Calculated properties

Formula; System; Theory; Net spin moment of the cell [μB]; Largest spin moment on one atom [μB]
orthorhombic calcium titanate; copper replacing calcium, 1 in 8; DFT-PBEsol; 1; 0.568